[HSE] rosiaite (PbSb2O6), wavelength: 254: index of refraction at λ = 254 nm (HSE06) = 2.41, birefringence Δn (λ = 254 nm, HSE06 bands) = 0.229